HISS gives Cu1 Ge2 Mn1 Y1 in I-4m2, #119 (uniaxial [110] strain of +1.5%, laterally clamped) a density of states within about 0.2 eV of the Fermi level of 0.308 states/eV per atom, a spin polarisation near the Fermi level of -49.91 %, a largest spin moment on one atom of 4.237 μB, an energy relative to the unstrained cell of 1.945 meV/atom and a uniaxial stress, positive in tension of 2.253 GPa.

HSE06 predicts that Cu4 Ge2 S3 Se5 Zn2 in P1, #1 has a theoretical band gap of 1.35 eV.